Compound & Symmetry & Method & Result \\
\hline
NiCoLaP₂ & I-4m2 & PBEsol+SOC & density of states within about 0.2 eV of the Fermi level 0.876 states/eV per atom; largest spin moment on one atom 0.657 μB; largest orbital moment on one atom, in size 0.051 μB \\
Zr₂NaAsTe₂ & R-3m & MACE-MPA-0 (machine-learned potential) & volume 25 Å³ per atom \\